Within RPBE//rev-vdW-DF2, the reaction TiCpCl3(g) + 9/2 [AlH(CH3)2]2(g) → TiAl(s) + AlCp(g) + 6 Al(CH3)3(g) + AlCl3(g) + 9/2 H2(g) (remark: this method missed its lab check, putting depositions too far uphill) is found to have a reaction energy from total electronic energies of 3.85 eV, a Gibbs free energy of reaction at 200 °C and 1 bar partial pressure of each gas of -1.32 eV, a Gibbs free energy of reaction at 300 °C and 1 bar partial pressure of each gas of -2.29 eV and a Gibbs free energy of reaction at 400 °C and 1 bar partial pressure of each gas of -3.27 eV.